First-principles data

When Au₉Zn₂ [C2/m] is calculated with vdW-DF3-opt2 (remark: doubtful: it includes the strain energy of another functional's geometry), the formation enthalpy is -0.09 eV atom⁻¹.
We ran PET-MAD-S 1.6 (machine-learned potential) on In₅GaAl₂N₄P₄ [Pm] and found that its formation enthalpy is -0.34 eV atom⁻¹.
We ran BEEF-vdW on In6AlSb7 [R3m] and found that its formation enthalpy is -0.10 eV atom⁻¹.
When CoAsO₄ [C2/m] is calculated with r2SCAN (remark: doubtful: it includes the strain energy of another functional's geometry), the formation enthalpy is -1.29 eV atom⁻¹.